| Compound | Symmetry | Method | Result |
|---|---|---|---|
| monoclinic HfZrPd3 | C2/m | DFT (r2SCAN) | density of states at the Fermi level with spin-orbit coupling 0.62 per eV per atom |
| monoclinic K3Sr2SbO6 | C2/m | DFT (r2SCAN) | shortest Sb–O distance 2.04 Å; shortest Sr–O distance 2.52 Å; shortest K–O distance 2.67 Å |